DFT results

| compound | symmetry | functional | result |
|---|---|---|---|
| Tl₂FeCl₄ | P2₁ | r2SCAN+U+rVV10 | 6s-projected electron count per Tl site in the occupied bands 1.9; barycentre of the filled part of the Tl 6s band referenced to the valence band edge Ev -3.78 eV; 6p-projected electron count per Tl site in the occupied bands 0.7; 3d-projected electron count per Fe site in the occupied bands 6.2; barycentre of the filled part of the Fe 3d band referenced to the valence band edge Ev -3.67 eV; 3p-projected electron count per Cl site in the occupied bands 5.5 |
| Zr₆SiAs₂ | P6̄2m | r2SCAN | bulk elastic modulus 134 GPa |